DFT results

At the PBE+D3(BJ) level, TaMoS2Se2 (space group P-6m2) (under biaxial strain of -3% in the (0001) plane) shows an elastic strain energy of 28.03 meV atom⁻¹ and a half-trace of the in-plane stress tensor (compression negative) of -7.602 GPa.
According to PBEsol, the potassium lanthanum ruthenium oxide KLaRuO4 (space group I4mm) has a volume per atom of 13.2 Å³/atom.
At the r²SCAN+rVV10 level, W2Mo2Se7Te (space group Cm) (+1.5% biaxial strain in the (100) plane) shows a longest center-to-vertex distance in the Se coordination polyhedron of 2.554 Å and a lattice strain Δd/d_0 of the (100) planes of -0.714 %.
According to RPBE, CaSrTi2O6 (space group P4/mmm) (at 6 GPa) (remark: doubtful) has a hole conductivity effective mass (directional harmonic mean) of 1.158 mₑ.
At the r²SCAN+rVV10 level, the platinum indium arsenide Pt5InAs (space group P4/mmm) (under biaxial strain of +3% in the (100) plane) shows an electronic density of states near the Fermi level (within about 0.2 eV) of 0.237 states/eV per atom.
According to WC, the Ti-Co-Al compound Ti2CoAl3 (space group P4mm) has an electronic density of states near the Fermi level (within about 0.2 eV) of 0.827 states/eV per atom.
At the r2SCAN level, the thallium potassium lead iodide TlKPb2I6 (space group P4/mmm) (with the lattice vectors of CsKPb2I6) shows a calculated E_gap of 1.70 eV.
According to vdW-DF-cx, In2PSb (space group R3m) has a volume per atom of 30.6 Å³/atom.